Computed values

Calculations on a bismuth dopant on a carbon site (Bi_{C}) in silicon carbodiimide nitride in Aea2, orthorhombic (Δμ_Bi = 0 eV, Δμ_C = 0 eV, relative to the elemental phases) with r2SCAN with HSE06 band edges + a polaron self-interaction correction (remark: the host itself is unstable; the chemical potentials are unsure; not converged with the cell's size; not checked against measurements) yield an E_form at the VBM (q = 0) of 4.16 eV.
With DD-RSH-CAM, we obtain for a lithium dopant on a titanium site (Li_{Ti}) in tetragonal perovskite barium titanium oxide (remark: the perfect host is probably unstable at 0 K; this charge state isn't settled) a shortest Li–O separation, defect charge +1 of 1.87 Å, a Li off-site displacement, q = +1 of 0.63 Å, a shortest Li–O separation, defect charge 0 of 1.87 Å, a Li off-site displacement, q = 0 of 0.60 Å, a shortest Li–O separation, defect charge -3 of 2.14 Å and a Li off-site displacement, q = -3 of 0.02 Å.
Calculations on an Al atom (bonded to O and 2 C, and to O of the surface) of intact adsorbed AlMe2(OiPr) on hydroxylated monoclinic ZrO₂ (1̄11) facet with 4.5 μ-OH groups per nm² (adsorption density 0.75 nm⁻²) with r2SCAN+rVV10 (remark: a bond of the surface opens) yield a r(Al-O) of 1.83 Å, a shortest Al-C bond distance of 1.98 Å, a d_max(Al–C) of 1.99 Å, a d(Al–O_surf) of 1.84 Å and a z coordinate relative to the highest non-hydrogen atom of the slab without adsorbate of 1.4 Å.
With HSE06 ΔSCF on r2SCAN+rVV10 geometries, we obtain for a C atom (bonded to O and Mo, and to Cu of the surface) of intact adsorbed Mo(CO)6 on clean (111)-oriented Cu₂O surface (adsorption density 0.81 nm⁻²) (remark: its lab check passed, but had no case like this; another termination may be more stable; the surface is metastable, as it has a lower form; partly dissociated, with a bond stretched by over 18%; includes a rearrangement of the slab; a bond of the surface opens; less sure, as electrons probably drifted into a level that the hole pulls down) a C 1s binding energy (referenced to the vacuum level of the adsorbate-free surface, calibrated to one measured line) of 292.24 eV.
Calculations on a Zn atom (neighbours O at 1.89, 1.92, 1.98 and 2.01 Å; nearest metal Ga at 2.86 Å) in amorphous Ga-Zn-O with Ga:Zn = 5:1 (pristine, quenched model 5) with r²SCAN (remark: not checked against measurements; a learned potential made the glass) yield a Zn 1s binding energy shift in the initial-state approximation, relative to the Zn mean in the pristine film of 0.14 eV.
With r2SCAN on HSE06 geometries, we obtain for the sulfur-oxygen pair (S_{O}–Oᵢ) in α-quartz silicon(IV) oxide (charge -1, spin 1/2, about C1 symmetry, nucleus: O with 2 Si at 1.59 to 1.77 Å, part of the defect, 2.4 Å from the atom with the most spin) (remark: this charge is never the stable one) a site spin magnetisation (Voronoi-cell integration) of 0.194 electrons.
With r2SCAN ΔSCF on r2SCAN+rVV10 geometries, we obtain for a surface Ni atom (bonded to 4 Si, and to 2 C of the adsorbate; 0.1 Å above the adsorbate-free surface's top heavy atom) beside intact adsorbed CoCp2 on clean NiSi(010) (Pnma setting, b the shortest axis) (adsorption density 0.89 nm⁻²) (remark: its lab check passed, but had no case like this; the thin slab distorts; the surface is metastable, as it has a lower form; partly dissociated, with a bond stretched by over 18%; a bond of the surface opens) a Ni 2p3/2 core-level shift with respect to the substrate line of -0.77 eV, an initial-state Ni 2p3/2 chemical shift referenced to the substrate signal of -0.74 eV and a final-state contribution to the Ni 2p3/2 core-level shift relative to the substrate peak of -0.03 eV.
With r2SCAN+rVV10, we obtain for the etch step (*Ge)SiH2F → *GeH + SiHF(g) (SiHF leaving) on Ge(111) with a monolayer of H (one on each outermost Ge atom) (simulation cell of 1.25 nm²) a change in outward dipole moment per cell after the reaction step and removal of any gaseous product, relative to the surface before the step of 0.07 e Å.
Calculations on an O atom (bonded to 4 In; 3.72 Å from the defect) at interstitial H (charge -1; as H on metal; nearest metals In at 1.8 Å, In at 2.0 Å, Zn at 2.5 Å, Zn at 2.7 Å and In at 2.9 Å) in amorphous In-Ga-Zn oxide (In:Ga:Zn = 5:1:3) with HSE06 on r2SCAN geometries (remark: such values missed their lab check; a learned potential made the glass; usually not the lowest form at this charge) yield an oxygen-17 quadrupolar coupling C_Q of -2.84 MHz.
With r2SCAN on r2SCAN+rVV10 geometries, we obtain for a C atom (bonded to O, and to Hf of the surface) of intact adsorbed CO on clean monoclinic HfO₂(1̄11) slab (adsorption density 0.76 nm⁻²) a ground-state QTAIM charge of C of 1.12 e.
With RPBE, we obtain for the Σ5 (210)[001] symmetric tilt coincidence-site-lattice boundary in CsCl-type RuAl with Cu occupying the Ru site (solute concentration at the boundary of 1 atom/1.19 nm²) (remark: not checked against measurements) a solute-induced change in the work of separation per solute atom in the Rice-Wang model, solute staying where cleavage leaves it (negative = embrittling) of -0.11 eV.
With HISS + one-dimensional multiphonon theory with HSE06 coupling, we obtain for the nitrogen-vacancy pair (N_{O}–V_{O}) in beta-gallia in C2/m, monoclinic (at O sites with 3 Ga neighbors (average 1.91 Å) and 4 Ga neighbors (average 2.01 Å), spin moment 0 μB in the +1 charge state and 1 μB in the 0 charge state, with the +1 charge state in a metastable structure) (remark: one charge is never the lowest (negative U); one vibration describes it poorly; from an extrapolated curve; other routes probably dominate; such values missed their lab check badly, and real capture can be far faster) a direct multiphonon-emission cross section for conduction-band electron capture at 300 K, q = +1 of 1.6e-15 cm².